[r2SCAN meta-GGA] LiCdP [R-3m]: net moment = 0.00 μB/atom